We ran DFT-r2SCAN on Fe2Rh3 (I4/mmm) and found that its on-site magnetic moment m_Fe is 3.42 μ_B.